Computed values

| crystal | symmetry | system | theory | work function [eV] |
|---|---|---|---|---|
| zirconium nitride ZrN | - | film, in (101̄0) orientation,, around 8 angstroms thick, outermost nitrogen swapped out for carbon | PBEsol | 4.62 |
| FeMoGe2 | P21 | (001) surface, 9.8 Å film | PBE | 4.44 |
| Si₃C₂Ge(100) surface | #119 | film 9.8 angstroms in thickness | PBE | 4.49 |
| WGeSn(100) surface | #12 | film 8.6 angstroms in thickness | r²SCAN | 4.53 |